Calculated properties

Compound; Symmetry; Functional; Result
HfAgIn; Cmcm; r2SCAN; "number of electrons in occupied 5p states per In atom 2.5; EF-referenced center of mass of the occupied In 5p partial DOS -3.18 eV"
CaCu₂ZnSi; Imm2; r2SCAN; "absorption cross section per unit volume of a small sphere in water from 400 to 700 nm 18 μm²/μm³; absorption cross section per unit volume of a small sphere in water from 700 to 1350 nm 5.6 μm²/μm³"
KPuF4; P4/mmm; r2SCAN; magnetization M 0.00 Bohr magnetons per atom
ScMo2B2; P4/mbm; r2SCAN; volume per atom 11.9 Å³ per atom